Computed values

* beta-Ga2O3, Ca–Al defect pair (Ca_Ga–Al_Ga), charge +1, spin 1, on the Ga site with 6 O at a mean 2.00 Å and the Ga site with 6 O at a mean 2.00 Å, about C1 symmetry, nucleus: O with 2 Ga at 1.87 to 1.88 Å and 1 Al at 1.90 Å, 5.41 Å from the atom with the most spin: HSE06 integrated p spin density inside the atomic PAW sphere 0.071 electrons
* o-HfO2 (Pca2_1, #29), Si–N defect pair (Si_Hf–N_O), charge 0, spin 1/2, on the O site with 3 Hf at a mean 2.10 Å, about C1 symmetry, nucleus: O with 1 Si at 1.73 Å and 2 Hf at 2.19 to 2.46 Å, 2.4 Å from the atom with the most spin: HSE06 (remark: this charge is never the stable one; the electron may be partly the host's own) integrated p spin density inside the atomic PAW sphere 0.060 electrons
* wurtzite AlN, Mg–C defect pair (Mg_Al–C_N), charge +1, spin 1/2, about C1 symmetry, nucleus: N with 1 C at 1.59 Å and 3 Al at 1.83 to 1.99 Å, 1.59 Å from the atom with the most spin: HSE06 (remark: this charge is never the stable one) integrated p spin density inside the atomic PAW sphere 0.051 electrons
* ZrHfO4 (Pc, #7), Sc-for-Hf substitution (Sc_Hf), polar orthorhombic phase, Hf and Zr in alternate (001) planes, charge 0, spin 1/2, about C1 symmetry, nucleus: O with 2 Zr at 2.04 to 2.14 Å and 1 Hf at 2.15 Å, 2.77 Å from the atom with the most spin: HSE06 (remark: a lower, rearranged state exists) integrated p spin density inside the atomic PAW sphere 0.021 electrons